Computed values

VMo₃S₈ [Pmm2] by rVV10 (remark: without LO-TO splitting) → highest zone-center phonon frequency 436 cm-1
Sc₂GeO₄ [R3̄m], pressure: 6 GPa by HSE06 hybrid DFT → theoretical band gap 3.10 eV
GaCoFe [I4mm] by DFT (PBEsol) → elastic constant C12 140.1 GPa, elastic constant C13 168.1 GPa, elastic constant C33 215.5 GPa, elastic constant C44 123.1 GPa, largest spin moment on one atom 2.218 μB, magnetocrystalline anisotropy (positive for an easy axis) 0.125 meV/atom
CdKRbO₂ [I4mm] by r2SCAN meta-GGA → hole mass (harmonic mean over directions) 2.116 m_e, median energy of the optical transitions 5.926 eV
CdSc2SnO6 [R3] by MS-B86bl → mean electron effective mass 0.41 m_e
C6H8O4 [P1] by TASK (remark: doubtful) → mean electron effective mass 3.12 m_e
Pb2Hg3Te5 [I-4m2] by DFT (PBEsol) → density 7.016 g/cm³, mean distance to the nearest neighbour 2.892 Å, lattice constant a 4.730 Å, lattice constant c 35.00 Å, mean distance from the Pb site to its 4 nearest neighbours 3.114 Å
C₁₈H₁₅ClF₃NO [P1] by TASK → theoretical band gap 4.34 eV
scandium(III) selenide [Fddd], biaxial ε∥ = +1%, (001) plane by HSE06 hybrid DFT → volume 24.6 Å³/atom
WNb₂Ge₂ [P4/mbm] by PBEsol+DMFT → largest lasting moment of a d shell in the paramagnet 0.087 μB, largest instantaneous moment of a d shell 1.719 μB, mass enhancement of the quasiparticles 1.064
ZnHg₃STe₃ [R3m] by DFT (PBEsol) → elastic constant C44 10.83 GPa, Poisson's ratio (Hill average) 0.353, longitudinal speed of sound in a polycrystal 2.960 km/s, transverse speed of sound in a polycrystal 1.410 km/s, elastic Debye temperature 151.5 K
BiBa₅SbO₂ [Cm] by HSE06 hybrid DFT → lattice constant a 14.32 Å, lattice constant b 5.606 Å, lattice constant c 8.084 Å, density 5.593 g/cm³, mean distance to the nearest neighbour 2.745 Å, β of the conventional cell 106.3 °
Mg₂AsP₇ [P1], -1% axial strain in the [001] direction by DFT (PBEsol) (remark: doubtful: the gap is so narrow that the bands may be inverted) → hole mass (harmonic mean over directions) 0.306 m_e
In₂Fe [Fddd] by PBEsol+DMFT (remark: not the ground state) → largest lasting moment of a d shell in the paramagnet 1.411 μB, largest instantaneous moment of a d shell 2.175 μB
C₆H₂₁GaN₃P [Cc] by r²SCAN+D3(BJ) (remark: doubtful) → hole mass (harmonic mean over directions) 5.390 m_e
Ti3MoSi2 [P-3m1] by RPA@r²SCAN → formation energy -0.52 eV/atom
TiCl2 [Fmm2] by optB88-vdW → volume 19.4 Å³/atom
InV₂N [P6₃/mmc] by DFT (PBEsol) → density of states within about 0.2 eV of the Fermi level 0.767 states/eV per atom, shear modulus (Hill average) 91.46 GPa, Young's modulus (Hill average) 233.2 GPa, elastic constant C11 281.6 GPa, elastic constant C12 104.6 GPa, elastic constant C13 124.2 GPa
AlAuSc [P6̄2m] by DFT (PBEsol) → density of states within about 0.2 eV of the Fermi level 0.315 states/eV per atom, shear modulus (Hill average) 58.78 GPa, Young's modulus (Hill average) 151.0 GPa, elastic constant C11 203.7 GPa, elastic constant C12 68.68 GPa, elastic constant C13 97.60 GPa
PdSe2 [Pa-3], at 4 GPa by r2SCAN meta-GGA → density of states within about 0.4 eV of the Fermi level 0.532 states/eV per atom
HNiO₂ [Pmn2₁] by HSE06 hybrid DFT → theoretical band gap 0.00 eV; vs expt.: HNiO2 (phase not stated): optical gap = 1.75 eV (approximate, n-type, charged electrode material, optical absorption)
AgTi₂ [Cmcm] by PBEsol+DMFT → theoretical band gap 0.00 eV
AgTa₃ [Pm3̄n] by DFT (PBEsol) → density of states within about 0.2 eV of the Fermi level 1.428 states/eV per atom
InBiCa₂S₅ [Cmc2₁], pressure: 4 GPa by HSE12 → theoretical smallest direct gap 3.076 eV
PtFe₆Mn [Pmm2] by PET-OMat-S (machine-learned potential) → shear modulus (Hill average) 70.37 GPa, Young's modulus (Hill average) 174.3 GPa, Poisson's ratio (Hill average) 0.239, longitudinal speed of sound in a polycrystal 4.544 km/s, transverse speed of sound in a polycrystal 2.663 km/s, elastic Debye temperature 381.4 K
GeIBr₂ [C2/m], pressure: 1 GPa by MGGAC → hole mass (harmonic mean over directions) 2.079 m_e
Al₄PbBaS₈ [P422], +3% biaxial strain in (100), no Poisson relaxation by DFT-LDA → theoretical smallest direct gap 2.800 eV
AlPS₂ [P2/c] by PET-OMAD-S (machine-learned potential) → lowest optical phonon at the zone centre (negative if imaginary) -234.6 cm⁻¹
AgCu₂ [I4/mmm] by r²SCAN+SOC → density of states within about 0.2 eV of the Fermi level 0.270 states/eV per atom
SnHf₃S₇Se [P3m1] by r²SCAN+D3(BJ) → lattice constant a 3.645 Å, lattice constant c 23.70 Å, density 5.830 g/cm³, mean distance to the nearest neighbour 2.553 Å
BiI [F-43m] by r2SCAN meta-GGA (remark: doubtful: it includes the strain energy of another functional's geometry) → formation energy 0.55 eV/atom; vs expt.: BiI (C2/m): formation enthalpy = -13.33 kcal/mol (298 K)
Ru2PtAl3 [Cmmm] by HSE06 hybrid DFT (remark: doubtful: the average over energy may be far from the value at the Fermi level itself, and can even change the other way) → density of states within about 0.2 eV of the Fermi level 0.167 states/eV per atom